First-principles data

Crystal & Symmetry & Case & Functional & Hole mass (harmonic mean over directions) [m_e] \\
\hline
triclinic Al1 In2 Se3 & P1 & sheet, 1 layer & r²SCAN+D3(BJ) & 3.025 \\
CdI2-type SiS$_{2}$ & - & sheet, 3 layers & DFT-PBEsol & 0.329 \\